DFT results

H$_{2}$S$_{3}$ (dihydrogen trisulfide) (space group Fdd2) by r²SCAN+D4 -> lattice energy U$_{L}$ 53.6 kJ/mol